Calculated properties

## SnHgMg2S3Te in Imm2, #44
LDA results
remark: doubtful: it includes the strain energy of another functional's geometry
energy of mixing from Hg2Mg2S3Te and Sn2Mg2S3Te in the P4mm structure: 2.400 meV/atom